{"compound": "LaAgSb2", "space_group": "P4/nmm", "system": "at 4 GPa", "method": "PBEsol", "volume change [%]": -5.001}